When Hf substituting for Al in Ba2AlTaO6 [Fm-3m] (1 in 4) is calculated with LDA (remark: doubtful), the total magnetization of the cell is 0.048 μ_B and the highest spin magnetic moment among all atomic sites is 0.009 μ_B.